In₄As₂Se₃ in #5 | r2SCAN+rVV10 | calculated density 5.48 g/cm3 | E_hull (compound itself excluded from the hull) 7 meV/atom | energy of cohesion 3.29 eV per atom
In₂MoO₆ in #193 | r2SCAN | calculated density 6.54 g/cm3 | E_hull (compound itself excluded from the hull) 286 meV/atom | energy of cohesion 4.74 eV per atom